Simulation summary

Within rev-vdW-DF2, the conversion of adsorbed Mo(NH)I4 to adsorbed Mo(HI)NI3 on Mo/N-terminated β-Mo2N(001) (remark: this method puts whole depositions too far uphill; a pose with a barely broken bond is lower; close to its periodic image, so may depend on the cell's size; a bond is so stretched that an adsorbate may be little more than its pieces) is found to have a ΔE_r (each adsorbed species calculated separately) of 1.88 eV.

Within r²SCAN+rVV10//rev-vdW-DF2, cyclo-C(CHCH2)CH(O)CHCHCHCH adsorbed on Ru(10-15) (remark: the same calculation in rev-vdW-DF2 missed its lab check) is found to have a formation energy E_f with respect to gaseous CH4, H2O and H2 of 6.56 eV.

Within LAK on r²SCAN geometries, a Ga atom (bonded to 4 O; 3.42 Å from the defect) at an O vacancy holding one H (charge +1; as H on metal; the missing O was bonded to 2 In and 1 Ga; nearest metals Ga at 1.5 Å, In at 2.2 Å, In at 2.7 Å, Ga at 3.5 Å and Ga at 3.6 Å) in a-InGaZnO4 obtained at a quenching rate of 270 K ps⁻¹ (remark: such values missed their lab check; a learned potential made the glass) is found to have a ⁷¹Ga QCC (C_Q) of 11.5 MHz.

An ordered alloy with C on 1 of 8 Al sites in AlN (space group P63mc) (wurtzite structure, neutral Al7CN8 cell of symmetry P3m1, in tension along [0001], other stresses relaxed) was studied in RPBE (remark: not checked against measurements; the pure host may fail in another way; earlier instabilities weren't tested), where its change in ideal tensile strength relative to the pure host equals -40.5 %.